Simulation summary

crystal & space group & system & method & remark & result \\
\hline
ZrC & #225 & Ag at the C position & RPBE on r²SCAN geometries & not checked against measurements & defect formation energy of dissolved Ag, carbon chemical potential from diamond, Ag from its bulk 4.34 eV \\
4H-SiC & - & Mg–Sc defect pair (Mg(Si)–Sc(Si)), 4H polytype, charge +1, spin 2, on the hexagonal site of Si and the quasi-cubic site of Si, about Cs symmetry, nucleus: C with 2 Si at 1.82 Å, 1 Mg at 2.09 Å and 1 Sc at 2.16 Å, 3.3 Å from the atom with the most spin & PBEsol on HSE06 geometries & the ground state is unsure; not a gapped ground state in this method & isotropic ¹³C hyperfine coupling constant 5.91 MHz; dipolar ¹³C hyperfine coupling constant T (A∥ = a_iso + 2T) 8.63 MHz; atomic spin population (Voronoi partitioning) 0.453 electrons \\
2H-MoS2 (P63/mmc) with P on 1.56% of the S sites (5.8×10²⁰ cm⁻³) & - & bulk layered crystal, periodic array of neutral dopants, at the undoped r2SCAN+rVV10 lattice, no spin-orbit coupling & r²SCAN on r²SCAN+rVV10 geometries & the same calculation in HSE06 missed its lab check & hole optical effective mass 0.904 m0; unscreened plasma frequency 0.937 eV \\
amorphous oxide of Ga and Zn in the atomic ratio 2:1 & - & Zn atom (bonded to 3 O at 1.86 to 1.93 Å), melt-quench model no. 8, without defects & r²SCAN with semicore states & such values missed their lab check; a learned potential made the glass & zinc-67 quadrupolar coupling C_Q 51.6 MHz \\
hydroxylated (101) face of α-cristobalite SiO2 with 4.9 OH nm⁻² present as single silanols & - & band of the O-H stretch of weakly hydrogen-bonded OH bonded to Si (the highest in wavenumber of 3 such; one mode per cell) at the reacting site after the step O-H* + HfCp2Cl2 → O-Hf(C5H5)2Cl* + HCl, 1.6 nm² surface cell & r²SCAN+rVV10 & not checked against measurements; the product may have lower forms & infrared intensity per cell for polarization perpendicular to the surface 62 km/mol \\
amorphous oxide of In and Zn in the atomic ratio 5:1 & - & O atom (bonded to 3 In at 2.06 to 2.15 Å), melt-quench model no. 7, without defects & r²SCAN with semicore states & such values missed their lab check; a learned potential made the glass & nuclear quadrupole coupling constant C_Q of ¹⁷O 5.25 MHz \\
bixbyite In2O3 & #206 & N–Si defect pair (N(O)–Si(In)), charge +4, C1 symmetry, local vibrational mode: the 2nd highest of 6 found about its light atoms, mainly a stretch of O-Si & RPBE at r²SCAN's lattice & its lab check passed, but had no case like this; the defect has a further local mode, which wasn't calculated & mode frequency (harmonic) 968 1/cm \\
InP & - & In-on-P antisite, spin magnetic moments of 1 and 0 μB in charge states -1 and -2, respectively & HSE06 & such values missed their lab check & ΔE_rel at q = -1, initial geometry q = -2 0.24 eV; dimensionless Huang–Rhys coupling constant S for the defect relaxing in charge state -1 from its charge -2 geometry 16; effective phonon energy at charge -1, -1/-2 configuration coordinate 13 meV; ΔE_rel at q = -2, initial geometry q = -1 0.26 eV; dimensionless Huang–Rhys coupling constant S for the defect relaxing in charge state -2 from its charge -1 geometry 16; effective phonon energy at charge -2, -1/-2 configuration coordinate 15 meV \\
bare anatase TiO2(101) & - & Cl atom (bonded to Si, and to Ti of the surface; one of 2 alike) of intact adsorbed SiH2Cl2, coverage 0.86 per nm² & PBEsol ΔSCF on r²SCAN+rVV10 geometries & not checked against measurements; at best metastable, as a reacted form is lower & Cl 2p3/2 core-level shift (CLS) from the line of Cl bound to Si in gas-phase SiH2Cl2 -0.52 eV \\
In-Ga-Zn oxide (amorphous, 3:2:1 metal atomic ratio) & - & O atom (bonded to 3 In; 2.95 Å from the defect) at interstitial H (charge -1; as H on metal; nearest metals Zn at 1.7 Å, In at 1.8 Å, In at 2.6 Å, In at 3.3 Å and Ga at 3.7 Å) & HSE06 on r²SCAN geometries & such values missed their lab check; a learned potential made the glass; usually not the lowest form at this charge & nuclear quadrupole coupling constant C_Q of ¹⁷O 4.60 MHz \\
amorphous In-Ga-Zn oxide (In:Ga:Zn = 3:1:1) & - & O atom (neighbours In at 2.09 Å (which has 6 O), In at 2.12 Å (5 O), In at 2.23 Å (5 O), In at 2.53 Å (5 O); 2.55 Å from the defect) at interstitial H (charge -1; as H on metal; nearest metals In at 1.8 Å, In at 2.0 Å, Ga at 3.2 Å, Zn at 3.3 Å and Ga at 3.5 Å) & r²SCAN & such values missed their lab check; a learned potential made the glass; usually not the lowest form at this charge & nuclear quadrupole coupling constant C_Q of ¹⁷O 2.36 MHz; EFG tensor asymmetry 0.39 \\
bare C54-TiSi2(001) & - & C atom (bonded to 3 H and F) of intact adsorbed CH3F, coverage 0.64 per nm² & r²SCAN on r²SCAN+rVV10 geometries & the thin slab distorts; the surface is metastable, as it has a lower form & Bader charge on C in the ground state 0.41 e; net Bader charge of the core-ionized carbon atom, core-hole charge included -0.69 e; ΔN_Bader of the adsorbate (core-hole state minus ground state, overestimates charge transfer) 0.71 \\
amorphous In-Ga-Zn oxide (In:Ga:Zn = 2:1:3) & - & O atom (bonded to 2 In, 1 Ga and 1 Zn at 1.85 to 2.52 Å), defect-free, quenched sample 3 & LAK on r²SCAN geometries & such values missed their lab check; a learned potential made the glass & nuclear quadrupole coupling constant C_Q of ¹⁷O -3.49 MHz \\
monoclinic ZrO2 & - & Cl–Ga defect pair (Cl(O)–Ga(Zr)), charge state -1, total spin 1/2, O site with CN = 3 (avg. O–Zr 2.09 Å), point group ≈ C1 & HSE06 & this charge is never the stable one & total chlorine spin population 0.01 electrons; total gallium spin population 0.00 electrons; total oxygen spin population 0.29 electrons; total zirconium spin population 0.70 electrons \\
AlHCl* → AlCl* + H* on the Al-terminated D0₂₃ ZrAl3(110) surface & - & - & RPBE//rev-vdW-DF2 & - & transition-state energy relative to the adsorbed reactant 0.26 eV \\
P & #64 & black phosphorus structure, a < c < b, uniaxial tension along [001], other stresses relaxed & r²SCAN+rVV10 & on a k-mesh that may miss the band edges & calculated band gap at 0% tensile strain 0.01 eV; calculated band gap at 1% tensile strain 0.06 eV; calculated band gap at 2.5% tensile strain 0.18 eV; calculated band gap at 5% tensile strain 0.28 eV; calculated band gap at 7.5% tensile strain 0.30 eV; calculated band gap at 10% tensile strain 0.23 eV \\
a shorted capacitor of polar (Pca21) HfO2 (001) between N-ended WN(0001) electrodes & - & 8 cation planes thick, NiAs-type WN strained to fit the film, abrupt single-domain model, polarization counted from cubic fluorite & r²SCAN+rVV10 & this method missed its lab check; the electrode is strained by up to 6.7%; an electrode reconstructed; includes any change in the interface's bonding & change in the interfacial barrier EC − EF on ferroelectric switching (P away from minus toward the electrode) -3.17 eV; eff. screening length -0.151 Å \\
Mg_6/β-Si3N4(0001) (bare surface) & - & lowest-energy structure found, unreacted with the surface & r²SCAN+rVV10 & this method missed its lab check; the surface is metastable, as it has a lower form; the flat form isn't level & formation energy per metal atom (reference: bulk metal) -1.34 eV; cohesive energy per atom of the adsorbed cluster, including its bonding to the surface, vs. free atoms (positive = bound) 3.16 eV; splitting energy into 4-atom + 2-atom adsorbed clusters -1.86 eV; splitting energy into 3-atom + 3-atom adsorbed clusters -1.69 eV \\
polar orthorhombic (Pca21) HfO2 with La on 6.25% of the cation sites and compensating vacancies on 1.56% of the O sites & - & (001) film at +1% biaxial strain, one quasi-random Hf30La2O63 cell, uniform polarization reversal through the tetragonal structure & r²SCAN & not checked against measurements; the tetragonal structure is no minimum here, so the path may pass by others & ΔE between final and initial polarization states, E_final − E_initial, with dopants kept on their original sites 42.3 meV per formula unit; spontaneous polarization Ps (half the switched charge along c) 42.2 μC/cm2 \\
Cu diffusion along the Σ11 (113)[1-10] symmetric tilt grain boundary in fcc Rh & - & - & GGA-PBEsol & the same calculation in r2SCAN missed its lab check & segregation energy, E_seg, with respect to the most stable bulk site in Rh (negative for attraction) -0.15 eV \\
gaseous W(NH2) & - & name: amidotungsten & binary-encounter-Bethe (BEB) theory on G0W0 levels//ωB97X-D3(BJ) & not checked against measurements; a ground state's spin is unsure & kiz (Maxwellian, Te = 2 eV) 2.1e-15 m³/s; kiz (Maxwellian, Te = 3 eV) 9.3e-15 m³/s; kiz (Maxwellian, Te = 5 eV) 3.5e-14 m³/s; kiz (Maxwellian, Te = 10 eV) 1.2e-13 m³/s \\
Al(iPr-amd)I2* → AlI2* + iPr-amd* on Al-terminated Ni2Al3(10-11) & - & iPr-amd: N,N'-diisopropylacetamidinate & optB88-vdW//rev-vdW-DF2 & the same calculation in rev-vdW-DF2 missed its lab check; the barrier may be far too high, as the path may not begin at the reactant's lowest pose; only an estimate, as no saddle converged & transition-state energy relative to the adsorbed reactant 1.04 eV; TS energy vs. gas-phase reactant -1.28 eV \\
zinc-blende ZnS & #216 & N interstitial, growth conditions chosen to minimise the dopant's formation energy, N chemical potential -1.03 eV referenced to the element & r²SCAN with HSE06 band edges & a lower state may be missing; not checked against measurements & energy of formation for net charge +1 with the electron chemical potential at the VBM 3.57 eV; energy of formation for net charge 0 with the electron chemical potential at the VBM 4.77 eV; energy of formation for net charge -1 with the electron chemical potential at the VBM 7.15 eV; energy of formation for net charge -2 with the electron chemical potential at the VBM 11.02 eV; formation energy (EF = Eg/2) 4.77 eV \\
clean Au(111) & - & ordered monolayer of the sulfonic acid C12H26O3S (R-SO3H → RSO3* + ½ H2, R = dodecyl), molecules packed at 4.58 per nm², 1 to a cell & rev-vdW-DF2 & this kind of calculation missed its lab check; such tilts were far too large; without the herringbone reconstruction & cant angle of the chains from the surface normal 38 deg \\